Fe2Pd3Ni, (100) slab, t_film ≈ 12 Å, surface ∥ parent {112}_tet, Co replacing the outermost Fe
functional: hybrid DFT (HSE06)
computed energy gap: 0.00 eV

Cs4K4TeSe3 [I4mm, tetragonal]
functional: hybrid DFT (HSE06)
computed energy gap: 2.83 eV

(010)-oriented SnO surface [P212121, orthorhombic], 8.2-Å-thick slab
functional: hybrid DFT (HSE06)
computed energy gap: 2.34 eV
observed: bulk SnO (P4/nmm): band gap 0.7 eV (indirect, optical absorption)

(11-20)-oriented PdAuCuSn2 surface [P3m1, trigonal], 4.4-Å-thick slab
functional: AM05
computed energy gap: 0.00 eV

(001)-oriented Au2CuSn4 surface [C2/m, monoclinic], 17.6-Å-thick slab
functional: hybrid DFT (HSE06)
computed energy gap: 0.00 eV

(001)-oriented Au2Ag3 surface [C2/m, monoclinic], 9.1-Å-thick slab
functional: hybrid DFT (HSE06)
computed energy gap: 0.00 eV

Be3HgTe2S2 [Cmm2]
functional: WC
computed energy gap: 0.67 eV

ThNiSi [I41md], (110) surface, 10.0 Å film
functional: hybrid DFT (HSE06)
computed energy gap: 0.00 eV